Calculated properties

r²SCAN run on ScMgPd3 in I4mm finished: ΔE_f = -0.74 eV/atom